First-principles data

Compound  System  Functional  Remark  Result
interstitially incorporated Mo in amorphous Ru50Ta50  relaxed from the largest voids, mean over sites  r2SCAN  this method missed its lab check; a learned potential made the glass; single hops understate the barrier to diffusion  lowest single-hop migration barrier 1.62 eV
an extra Ru atom in amorphous WN  relaxed from the largest voids, mean over sites  PBEsol on r2SCAN geometries  the same calculation in r2SCAN missed its lab check; a learned potential made the glass; single hops understate the barrier to diffusion  lowest single-hop migration barrier 1.53 eV; transition-state solution energy for the easiest hop, relative to bulk ruthenium 2.02 eV
interstitially incorporated Mg in amorphous Ta2N  relaxed from the largest voids, mean over sites  PBEsol on r2SCAN geometries  the same calculation in r2SCAN missed its lab check; a learned potential made the glass; the glass settled further at some sites; single hops understate the barrier to diffusion  lowest single-hop migration barrier 2.11 eV; transition-state solution energy for the easiest hop, relative to bulk magnesium 2.67 eV
interstitially incorporated Rh in amorphous Ta39Al14N47  relaxed from the largest voids, mean over sites  RPBE on r2SCAN geometries  the same calculation in r2SCAN missed its lab check; a learned potential made the glass; a lower path may be missing; single hops understate the barrier to diffusion  lowest single-hop migration barrier 1.21 eV; transition-state solution energy for the easiest hop, relative to bulk rhodium 1.93 eV
interstitially incorporated Cu in amorphous Ti37Al27C36  relaxed from the largest voids, mean over sites  PBEsol on r2SCAN geometries  the same calculation in r2SCAN missed its lab check; a learned potential made the glass; other atoms move most in some hops; single hops understate the barrier to diffusion  lowest single-hop migration barrier 1.08 eV; transition-state solution energy for the easiest hop, relative to bulk copper 0.81 eV
interstitially incorporated Ta in amorphous Ru50Ta50  relaxed from the largest voids, mean over sites  RPBE on r2SCAN geometries  the same calculation in r2SCAN missed its lab check; a learned potential made the glass; single hops understate the barrier to diffusion  lowest single-hop migration barrier 1.20 eV
interstitially incorporated Ru in amorphous Ti47N33O20  relaxed from the largest voids, mean over sites  r2SCAN  this method missed its lab check; a learned potential made the glass; single hops understate the barrier to diffusion  lowest single-hop migration barrier 1.27 eV; transition-state solution energy for the easiest hop, relative to bulk ruthenium 2.87 eV
interstitially incorporated Mg in amorphous Cu50Ta50  relaxed from the largest voids, mean over sites  r2SCAN  this method missed its lab check; a learned potential made the glass; single hops understate the barrier to diffusion  lowest single-hop migration barrier 1.40 eV